DFT results

At the DFT (r2SCAN) level, ordered Hf$_{0.25}$Zr$_{0.25}$Ti$_{0.5}$N [P2/m] (2:2 superlattice) shows a density of states within about 0.4 eV of the Fermi level of 0.379 states/eV per atom. According to PBE+D3(BJ), InBNAs [R3m] has a density of states within about 0.4 eV of the Fermi level of 0.037 states/eV per atom. At the DFT (LDA) level, TaMoN$_2$ [P$\bar{6}$m2] shows a density of states within about 0.4 eV of the Fermi level of 0.430 states/eV per atom. At the DFT-PBEsol level, LiAu$_3$ [P6$_3$/mmc] shows a density of states within about 0.4 eV of the Fermi level of 0.220 states/eV per atom.